Calculated properties

When Ge substituting for Si in Ni6BSi2 (P31m) (1 in 6) is calculated with optB88-vdW, the density of electronic states g(E) within roughly 0.4 eV on either side of the Fermi level is 0.478 states/eV per atom.
We ran HSE06 on a Ta dopant on a Nb site (site 1 of 3) in Nb5WC2N4 (Imm2, orthorhombic) (1 out of 10) and found that its density of electronic states g(E) within roughly 0.4 eV on either side of the Fermi level is 0.269 states/eV per atom.
We ran r2SCAN on LaYBi2 (R-3m, rhombohedral) and found that its density of electronic states g(E) within roughly 0.4 eV on either side of the Fermi level is 0.124 states/eV per atom.
We ran PBEsol on Cu3AsS4 (Pmn21) and found that its density of electronic states g(E) within roughly 0.4 eV on either side of the Fermi level is 0.211 states/eV per atom.